{"compound": "prereaction complex for the ligand exchange ZrCl₄(g) + SiH₃N(CH₃)₂(g) → Zr(N(CH₃)₂)Cl₃(g) + SiH₃Cl(g)", "system": "multiplicity: singlet", "method": "r2SCAN-D4//ωB97X-D3(BJ)", "remark": "not checked against measurements", "enthalpy at 298 K relative to the separated reactants [kJ/mol]": -64.4}